Within HSE, F in an interstitial position complexed with Zn-site Mg (F_i–Mg_Zn) in InGaZnO4 (indium gallium zinc oxide) (P2/m, no. 10) (ordered-cation model, N↑ − N↓ equivalent to 1 μB at q = 0 and 0 μB at q = -1) (remark: the same atoms are lower as another defect) is found to have a charge-state transition level (0/−1) referenced to the VBM of 0.92 eV and a charge-state transition level (0/−1) under the CBM of 2.10 eV.

Sc on Hf's site next to interstitial Cu in monoclinic HfO2 (P21/c) (net spin 1 μB at charge +1 and 0 μB at charge 0) was studied in r²SCAN (remark: this method missed its lab check), where its charge-state transition level (+1/0) referenced to the VBM equals 2.09 eV and its charge-state transition level (+1/0) under the CBM equals 2.50 eV.